First-principles data

Crystal & Case & Functional & Computed band gap [eV] \\
\hline
tungsten niobium sulfide WNbS$_{4}$ & 2D sheet & WC & 0.00 \\